Calculated properties

| crystal | case | functional | remark | result |
|---|---|---|---|---|
| reaction CH3C(CH2)CH2* → tmm* + H* on Al-terminated Ni2Al3(10-11) | tmm: trimethylenemethane | r2SCAN+rVV10//rev-vdW-DF2 | the same calculation in rev-vdW-DF2 missed its lab check | E_a from the adsorbed reactant 0.94 eV |
| amorphous InGaO_x (In/Ga = 3/1) | In atom (bonded to 5 O and 1 H; to 6 O without the defect; 1.93 Å from the defect) at an O vacancy holding two H (charge 0; as two H on metals; the missing O was bonded to 4 In; nearest metals In at 2.2 Å, In at 2.2 Å, In at 2.2 Å, In at 2.4 Å and In at 3.7 Å) | r2SCAN | such values missed their lab check, which had only other elements; a learned potential made the glass | ¹¹⁵In quadrupolar coupling constant C_Q 127 MHz; η (EFG) 0.86 |